DFT results

Calculations on ScBiO₄ (#65) (+1% biaxial strain in the (010) plane) with vdW-DF3-opt1 yield a computed E_gap of 0.00 eV.

With HSE06, we obtain for CuSiP₂ (#122) (-2.4% uniaxial strain along [100]) a computed E_gap of 0.00 eV.

With HSE06, we obtain for Cs₆OSe₂ (#164) (at 1 GPa) a computed E_gap of 2.94 eV.

Calculations on Ga₄AlP₂As₃ (#44) (-1.2% biaxial strain in the (010) plane) with HSE06 yield a computed E_gap of 1.92 eV.